* symmetric Σ7 (321)[1̄11] tilt grain boundary in NiAl (CsCl structure) decorated with Mn on Al sites, 1.09 solute atoms/nm²: r²SCAN (remark: not checked against measurements) segregation energy from the same sort of site in bulk NiAl (negative if bound) (most stable site) -0.22 eV